{"formula": "Na₂PbTeO₆", "sg": "Pnn2", "xc": "r2SCAN shifted to the HSE06 gap", "refractive index n along [100] at λ = 589 nm": 2.05, "real part of the refractive index for E ∥ b at 589 nm": 1.99, "index of refraction for c-polarized light (589 nm)": 2.00}
{"formula": "Ce₃MnAlS₇", "sg": "P6₃", "xc": "r2SCAN shifted to the HSE06 gap", "refractive index for 589 nm light polarised normal to the c axis": 2.44, "index of refraction for c-polarized light (589 nm)": 2.43}